First-principles data

## Al₂SiS [#122], selenium at the sulfur position, 10% Se doping
DD-r2SCANH results
calculated width of the largest electronic gap close to E_F: 1.941 eV
calculated E_LUMO − E_HOMO: 1.941 eV

## TiAlBr₆ [#148]
r2SCAN results
formation energy per atom: -1.3 eV per atom